Calculated properties

bare buckled-dimer Ge(100)-p(2×2) + Br (1.6 nm⁻²), recoil ejection of Br from the surface, outermost Br atom with 1 Br-Ge bond to the surface, recoil along the outward surface normal, 1.28 nm² cell, 0 K
functional: r2SCAN molecular dynamics
remark: this method missed its lab check on differences between elements' cohesive energies; from the kinematics of one elastic head-on hit from behind, so not a sputtering threshold
minimum He ion energy to give the threshold recoil: 20.8 eV
minimum Ne ion energy to give the threshold recoil: 5.86 eV
minimum Ar ion energy to give the threshold recoil: 4.24 eV
minimum Kr ion energy to give the threshold recoil: 3.77 eV
minimum Xe ion energy to give the threshold recoil: 4.01 eV
minimum electron energy to give the threshold recoil: 123 keV